First-principles data

[r2SCAN+SOC] RhPt2Al3 (P4/mmm), (110) surface, 6.2 Å film: surface energy per unit area = 1.6 J/m2
[vdW-DF3-opt1] Ta2Nb2Ru (I4/mmm), (110) surface, 9.0 Å film (remark: doubtful: it includes the strain energy of another functional's geometry): surface energy per unit area = 2.7 J/m2
[HSEsol] iron cobalt silicide (Fe8Co2Si) (C2/m), (100) slab, 13.7 Å thick film (remark: doubtful: it includes the strain energy of another functional's geometry): surface energy per unit area = 2.7 J/m2
[PET-OMat-S (machine-learned potential)] tantalum aluminum boride (TaAlB) (Cmcm), (100) slab, 4.9 Å thick film: surface energy per unit area = 2.6 J/m2
[r2SCAN+rVV10+SOC] Pb5S3SeTe (Imm2), (100) surface, 8.5 Å film (remark: doubtful: it includes the strain energy of another functional's geometry): surface energy per unit area = 0.4 J/m2
[r2SCAN+SOC] Zr3N2 (R3m), (11-20) surface, 9.6 Å film (remark: doubtful: it includes the strain energy of another functional's geometry): surface energy per unit area = 2.2 J/m2
[GGA-PBEsol] yttrium lutetium sulfide (YLuS3) (Cmcm), (110) slab, 7.1 Å thick film: surface energy per unit area = 1.0 J/m2
[r²SCAN] ScPd7Ga2 (I4/mmm), (100) surface, 4.0 Å film: surface energy per unit area = 1.6 J/m2